DFT results

Q: What does PET-OMat-S (machine-learned potential) give for Co substituting for Fe in WFe4Zn (space group F-43m) (1 in 16)?
A: The substitution energy is 0.03 eV.

Task: estimate the HSE06+D3(BJ) result for substitutional bismuth on the selenium site (site 3 of 6) in In$_5$Ga$_3$Te$_2$Se$_6$ (space group P1) (substituted fraction x = 1/12) (remark: doubtful: it includes the strain energy of another functional's geometry).
Answer: substitution energy 2.34 eV

Q: What does r2SCAN+SOC give for substitutional zirconium on the hafnium site in Mg$_2$HfIn (space group P4/mmm) (substituted fraction x = 1/8) (remark: doubtful: it includes the strain energy of another functional's geometry)?
A: The substitution energy is -0.53 eV.

Q: What does PET-OMAD-S (machine-learned potential) give for Ga substituting for Zn in Cu2ZnGeTe4 (space group I-4) (1 in 4)?
A: The substitution energy is 0.31 eV.

Task: estimate the r²SCAN result for substitutional iron on the nickel site (12-fold site) in TiNi$_5$Si (space group P4/mmm) (substituted fraction x = 1/20).
Answer: substitution energy 1.08 eV

Task: estimate the PBEsol result for W substituting for Ta (next to 2 Ag, 7 Al, 3 Cu and 4 Ta) in Ta2AgCuAl2 (space group Pm) (1 in 12).
Answer: substitution energy 0.58 eV

Task: estimate the BEEF-vdW result for Nb substituting for Ti (next to 4 Al and 8 Ti) in Ti5Zn2Al (space group I4/mmm) (1 in 20).
Answer: substitution energy 0.11 eV

Task: estimate the SevenNet-l3i5 (machine-learned potential) result for substitutional bismuth on the platinum site in Pt$_3$In$_2$ (space group P6$_3$/mmc) (substituted fraction x = 1/24).
Answer: substitution energy 1.62 eV

Task: estimate the PBEsol result for substitutional chlorine on the oxygen site in Zr$_5$Pb$_3$O (space group P6$_3$/mcm) (substituted fraction x = 1/4).
Answer: substitution energy 2.78 eV

Task: estimate the r²SCAN result for substitutional cobalt on the palladium site in Ba$_4$PdP$_2$ (space group I$\bar{4}$2d) (substituted fraction x = 1/4) (remark: doubtful).
Answer: substitution energy 2.79 eV

Task: estimate the PET-OMAD-S (machine-learned potential) result for substitutional lead on the niobium site (5-fold site) in BaNb$_4$O$_6$ (space group P4/mmm) (substituted fraction x = 1/16).
Answer: substitution energy 5.10 eV

Task: estimate the PET-OMat-S+D3(BJ) (machine-learned potential) result for substitutional antimony on the selenium site (site 1 of 5) in HfSSe (space group P1) (substituted fraction x = 1/10).
Answer: substitution energy 2.62 eV